First-principles data

DFT-r2SCAN run on ScAl31Sb16P16 (space group C2), (30-1) surface finished: surface energy = 0.79 J/m²
DFT-r2SCAN run on Ta3Al (space group Cmcm), (001) surface finished: surface energy = 2.46 J/m²
DFT-r2SCAN run on LaAl2Si2 (space group P-3m1), (10-11) surface finished: surface energy = 0.79 J/m²
DFT-r2SCAN run on CaGeN2 (space group I-42d), (110) surface finished: surface energy = 1.47 J/m²
DFT-r2SCAN run on HoNi5Zn7 (space group Imm2), (101) surface, no spin finished: surface energy = 1.57 J/m²
DFT-r2SCAN run on Zr5NiSn3 (space group P6_3/mcm), (10-10) surface, no spin finished: surface energy = 1.39 J/m²
DFT-r2SCAN run on gamma-zinc phosphate, (001) surface finished: surface energy = 0.66 J/m²
DFT-r2SCAN run on Cu16Fe7InSn8Se32 (space group I-42m), (101) surface finished: surface energy = 0.49 J/m²